Calculated properties

At the DFT (r2SCAN) level, substitutional Bi on the Ta site in amorphous TaB₂ (unweighted average over sites) (remark: a learned potential made the glass) shows a Bader charge of Bi of 0.58 e, a Bader volume of Bi of 17.8 Å³, a magnetic moment of Bi of 0 μB and a distance from Bi to its nearest atom of 2.47 Å.
At the DFT (r2SCAN) level, Nb-site Bi in NbSi₂ (niobium disilicide) [No. 180] shows a Bader charge of Bi of 0.30 e, a magnetic moment of Bi of 0 μB, a relaxation volume of 16.5 Å³, a shortest Bi-Si distance of 2.78 Å and a shortest Bi-Nb distance of 3.26 Å.